Q: What does r²SCAN give for an In atom (neighbours O at 2.08, 2.13, 2.14, 2.20 and 2.24 Å; nearest metal Zn at 2.88 Å) in amorphous In-Zn oxide (In:Zn = 1:2) (defect-free, quenched sample 2) (remark: not checked against measurements; a learned potential made the glass)?
A: The initial-state In 1s core-level shift (CLS) from the mean In binding energy in the defect-free film is 0.12 eV.

Q: What does HSE06 ΔSCF on r2SCAN+rVV10 geometries give for a surface Hf atom (bonded to 6 O, and to Cl of the adsorbate; 1.2 Å below the adsorbate-free surface's top heavy atom; one of 2 alike) beside the adsorbed product of the step HfCl3* → HfCl2* + Cl* (earlier: HfCl4 dissociates at its bond to Cl) on pristine monoclinic HfO2(-111) (at a coverage of 0.76/nm²) (remark: its lab check passed, but had no case like this; its calibration, in a metal, may not carry over; the product may have lower forms; less sure for a transition metal in a compound)?
A: The EB(Hf 4f7/2) (adsorbate-free surface E_vac = 0, calibrated to one experimental line) is 21.72 eV.

Q: What does r2SCAN-D4//PBE0-D3(BJ) give for the gas-phase reaction ZnMe2(CO) → ZnMe2 + CO (remark: not checked against measurements; a ligand is only loosely held)?
A: The bond dissociation enthalpy at 298 K is 2.4 kJ mol⁻¹.

Q: What does r2SCAN+rVV10 give for the reaction Si-O + H2 → Si-H + H-O of one molecule with one Si-O bond in amorphous HfSiO4 network (at one 1.62 Å bond chosen for a low-energy saddle point, where the Si under attack has 4 O neighbours and the leaving O has 1 Si and 2 Hf, its other bonds lying at 98° and 155° to this one) (remark: barely checked against measurements; a learned potential made the glass; other bonds change too; probably about 0.2 eV too low, to judge by coupled cluster on molecules; the search is unsure in glasses with a metal; the attacked bond doesn't fully break)?
A: The transition state energy ETS (referenced to the free gas and pristine glass) is 1.46 eV and the energy barrier relative to the most stable pre-reaction complex at the bond is 1.27 eV.

Task: estimate the scalar-relativistic LDA result for an isolated pair of neutral Nb and Sn atoms (lowest electronic state found, head-on collision, by centre-of-mass energy) (remark: not checked against measurements).
Answer: classical turning point at 1000 eV 0.699 Å and classical turning point at 3000 eV 0.4967 Å

Task: estimate the r²SCAN result for an O atom (bonded to 3 In and 1 Zn; 2.79 Å from the defect) at interstitial H (charge -1; as H on metal; nearest metals Zn at 1.7 Å, Zn at 1.7 Å, Ga at 2.8 Å, Zn at 3.0 Å and In at 3.1 Å) in In-Ga-Zn oxide (amorphous, 5:1:6 metal atomic ratio) (remark: such values missed their lab check; a learned potential made the glass; usually not the lowest form at this charge).
Answer: nuclear quadrupole coupling constant C_Q of ¹⁷O 1.21 MHz and electric field gradient asymmetry parameter 0.81

Q: What does harmonic transition-state theory on rev-vdW-DF2 give for the reaction AlH(Cp)* → AlH* + (Cp)* on Al/Co-terminated CoAl(110) (remark: this method missed its lab check on barriers)?
A: The log10 of the rate constant of the forward reaction in s⁻¹ at 200 °C is 5.6, the log10 of the rate constant of the forward reaction in s⁻¹ at 300 °C is 7.0, the log10 of the rate constant of the forward reaction in s⁻¹ at 400 °C is 8.0 and the log10 of the reverse rate constant in s⁻¹ at 300 °C, per site at unit coverages is 8.3.

Task: estimate the r2SCAN on r2SCAN+rVV10 geometries result for a free-standing (001) film of 6 cation layers cut from polar orthorhombic (Pca21) ZrO2 (polar axis c, 1×2 cell, with 2 × (OH⁻ added on the positive face and H⁺ added on the negative face), doped with 2 Al for Zr and 1 O vacancy per 53 Å² cell, dopants in the outermost cation layer at the polarization's negative face) (remark: not checked against measurements; includes a lasting rearrangement of the host).
Answer: ΔE_sol vs. corundum and monoclinic ZrO2 0.074 eV per Al